Mg2 O8 Pd3 (#186), Cu_{Pd} defect, 1 in 6 by PBE+U (remark: doubtful) → net μ_spin per cell 0.999 Bohr magnetons, largest atomic spin magnetic moment 0.343 Bohr magnetons